DFT results

cubic indium zinc sulfide, Sm dopant on an In site, optimal growth conditions for forming the defect
functional: r2SCAN with HSE06 band edges
formation energy with Fermi level in mid gap: 0.86 eV